Calculated properties

According to HSE, Rb₂TcBr₅Cl (I4mm, tetragonal) has a calculated smallest valence-to-conduction band separation at the same k-point of 2.66 eV.

At the HSE level, Ca₆Al₃Si₈N₁₈ (P1, triclinic) shows a calculated smallest valence-to-conduction band separation at the same k-point of 1.58 eV.